Computed values

HISS run on an N vacancy near the interface of SiO2 on Si3N4 (model 2), 6.3 Å into the amorphous Si3N4 from interface 2, at a site bonded to 3 Si (remark: one site in one model; its rebonding leaves an atom further out short of a bond; the same calculation in HSE06 missed its lab check) finished: transition level above valence band of amorphous Si3N4 (+3/+2) = 1.13 eV